Calculated properties

When monoclinic Cr2Rh8Zn [C2/m] is calculated with r²SCAN, the states at the Fermi level is 0.94 per eV per atom.
When tetragonal BaSr4Mo5O15 [P4/mmm] is calculated with r2SCAN+U, the states at the Fermi level is 0.12 per eV per atom.
When orthorhombic ordered CuSb0.5As0.5 [Amm2] is calculated with r²SCAN, the states at the Fermi level is 0.35 per eV per atom.
We ran r2SCAN+U on Sr2BiNiO6 [P21/c] and found that its states at the Fermi level is 0.023 per eV per atom.
We ran r²SCAN on MnAu8Zn5 [I-4] and found that its states at the Fermi level is 0.28 per eV per atom.
We ran r²SCAN on hexagonal LaGaSi [P63/mmc] and found that its states at the Fermi level is 0.26 per eV per atom.
When tetragonal SrCo2B2 [I4/mmm] is calculated with r²SCAN, the states at the Fermi level is 0.22 per eV per atom.
We ran r²SCAN on rhombohedral V3Ru3Si2 [R3m] and found that its states at the Fermi level is 0.42 per eV per atom.